Within DFT-r2SCAN, MgCu4Sn-type MgLaNi<sub>4</sub> (ε<sub>biax</sub> = -1.5% in the (001) plane) is found to have a volume of 15 Å³ per atom.
Within DFT-r2SCAN, Li4 Ni1 Pt1 Se4 (Cm) is found to have a calculated E<sub>g</sub> of 0.6 eV.
Cu2HgIn2S5 (Cm) was studied in DFT-HSE06, where its calculated E<sub>g</sub> equals 0.8 eV.
Within PBEsol+D3, SrGeF (R-3m) (+2.25% shear strain between [1-100] and [11-20]) is found to have an electron effective mass of 0.08 m_e.
naphthalene (C<sub>10</sub>H<sub>8</sub>) (under 1 GPa pressure) was studied in rVV10, where its electron effective mass equals 2.99 m_e.
Within DFT (LDA), Al4 Cu1 Ni1 (C2/m) is found to have a volume of 13 Å³ per atom.
Ge1 Mn2 Sn1 (I4mm) was studied in DFT-HSE06, where its DOS near E<sub>F</sub> (about ±0.2 eV) equals 0.269 states/eV per atom and its average Fermi velocity equals 2.540 10⁵ m/s.
Within DFT-r2SCAN, As1 Ba1 Rb1 (P-62m) (remark: without LO-TO splitting) is found to have a top zone-centre optical mode of 155 cm-1.
Within rVV10, Mn1 S3 Se3 Sn2 (Cm) (ε<sub>biax</sub> = +0.5% in the (001) plane) is found to have a calculated E<sub>g</sub> of 0.0 eV.
Within PBEsol+SOC, inverse Heusler Mn2CoAl (F-43m) (remark: doubtful) is found to have a maximum local spin moment of 2.418 μ_B and a magnitude of the largest atomic orbital magnetic moment of 0.034 μ_B.
alpha-lithium nitride ((0001)-plane biaxial strain: +2.4%, cell clamped out of plane) was studied in DFT-PBEsol, where its hole effective mass (harmonic mean over directions) equals 1.350 m_e, its strain energy equals 4.820 meV/atom and its half-trace of the in-plane stress tensor (compression negative) equals 3.376 GPa.
Ag1 Au3 Pb4 (R3m) was studied in SevenNet-l3i5 (machine-learned potential), where its volume equals 25 Å³ per atom.
Sb3 Se1 Y4 (Pmm2) was studied in PET-OMat-S (machine-learned potential), where its formation energy per atom equals -1.3 eV per atom.
Within DFT-PBEsol, Cr1 N3 Nb1 V1 (I4mm) (remark: doubtful) is found to have a volume of 9 Å³ per atom.
HfTi7O16 (P1) (+2% uniaxial strain along [001], other dimensions held) was studied in GFN1-xTB (tight binding), where its calculated E<sub>g</sub> equals 2.0 eV.
Au2 H1 P1 Se4 (P1) was studied in DFT-PBEsol, where its volume equals 23 Å³ per atom.
Within DFT-PBEsol, Mn1 Ru1 (Imma) is found to have a DOS near E<sub>F</sub> (about ±0.2 eV) of 1.023 states/eV per atom, an average Fermi velocity of 3.323 10⁵ m/s, a spin polarization P close to the Fermi level of 27.34 % and a maximum local spin moment of 2.450 μ_B.
Within DFT (LDA), Al2 Ni1 S4 (C2/m) (remark: not the ground state; doubtful) is found to have a DOS near E<sub>F</sub> (about ±0.2 eV) of 0.446 states/eV per atom.
Cu14 Mn1 Sn1 (P4/mmm) was studied in DFT-r2SCAN, where its DOS near E<sub>F</sub> (about ±0.4 eV) equals 0.305 states/eV per atom, its spin polarization P close to the Fermi level equals -6.50 % and its maximum local spin moment equals 4.126 μ_B.
Within DFT-r2SCAN, SrPtGa (P213) is found to have a crystallographic density D<sub>x</sub> of 7.762 g/cc, a mean nearest-neighbour (NN) spacing of 2.676 angstrom, a lattice constant a of 6.706 angstrom and a Ga-site bond length averaged over the 3 nearest neighbours of 2.439 angstrom.
TlPbSbBr6 (P312) was studied in SCAN+rVV10, where its volume equals 37 Å³ per atom.
Within DFT-PBEsol, Ge1 Pu1 (Pnma) (ε<sub>biax</sub> = +1.5% in the (100) plane) is found to have a volume of 22 Å³ per atom.
Within DFT-HSE06, Cu2 Hg1 Se4 Si1 (I-42m) is found to have an electron effective mass of 0.11 m_e.
Within DFT-PBEsol, ScCuSSe (C2/m) is found to have a formation energy per atom of -1.3 eV per atom.